First-principles data

r²SCAN run on Ba2PdGe in R3m, (11-20) slab, 9.0 Å thick film finished: average distance from each atom to its closest neighbor = 2.873 Å, vertical distance between the film's topmost and bottommost nuclei = 6.853 Å, smallest interatomic separation = 2.514 Å
r²SCAN run on Zr2NiGeSi in C2/m finished: density = 6.930 g cm⁻³, average distance from each atom to its closest neighbor = 2.499 Å, lattice parameter along the a axis = 9.898 Å, length of lattice vector b = 3.905 Å, c = 9.610 Å, conventional-cell β = 118.1 °
r²SCAN run on KH2NiPO5 in Pmn21, (100) surface, 5.5 Å film finished: surface energy per unit area = 0.54 J/m²
PET-OMat-S (machine-learned potential) run on TaSn2S4Se2 in P-3m1, neutral Ta vacancy, 36-atom supercell, referenced to the pure elements (remark: doubtful: it includes the strain energy of another functional's geometry) finished: formation energy = 3.41 eV